Calculated properties

formula & space group & functional & calculated absorption threshold measured from the band-gap energy [eV] & direct absorption edge (α = 10 μm⁻¹) [eV] & α$_{dir}$(589 nm) [per μm] & ideal solar cell efficiency for a 0.5 μm thick absorber with direct absorption only [%] \\
\hline
Ca$_3$Ba$_2$Sb$_4$ & #14 & r²SCAN+rVV10 shifted to the HSE06 gap & 0.15 & 1.54 & 32 & 27.5 \\
NpCuRbSe$_3$ & #63 & r²SCAN+rVV10 shifted to the HSE06 gap & 0.21 & 2.24 & 1.0 & 19.3 \\